When orthorhombic Ga$_{3}$SbNAs$_{3}$ (space group Pmm2) (at the lattice parameters of Ga$_{3}$AlNAs$_{3}$) is calculated with DFT (r2SCAN), the computed bandgap energy is 0.0 eV.